| Formula | Space group | System | Functional | Remark | Step-edge dipole p_step per unit cell along the step (positive if the work function drops) [D] |
|---|---|---|---|---|---|
| CoSi2 | - | open step along [11-2] on the (111) surface, fluorite structure, unreconstructed, terrace ending in a whole Si-Co-Si layer, one layer high, from the vicinal (597) surface with terraces 13.2 Å wide, second lowest-energy edge termination in PBEsol at midway chemical potentials, whose least coordinated atom is Si with 5 neighbours, stoichiometric | RPBE on rescaled PBEsol geometries | such dipoles came out smaller than the few measured ones | 0.464 |
| cubic Ni | Fm-3m | [010] step on the (100) surface, obtained from the unreconstructed stepped (301) surface with single-layer steps and 5.2 Å terraces | LDA on rescaled PBEsol geometries | such dipoles came out smaller than the few measured ones | 0.168 |
| cubic Rh | Fm-3m | [1-10] step on the (110) surface, obtained from the unreconstructed stepped (5 5 -1) surface with single-layer steps and 9.4 Å terraces | LDA on rescaled PBEsol geometries | rough, as it depends on the slab's thickness; such dipoles came out smaller than the few measured ones | -0.053 |
| Pt | Fm-3m | B step (close-packed, with a triangular microfacet) on the (111) surface, unreconstructed, one layer high, from the vicinal (331) surface with terraces 5.6 Å wide | RPBE on rescaled PBEsol geometries | such dipoles came out smaller than the few measured ones | 0.161 |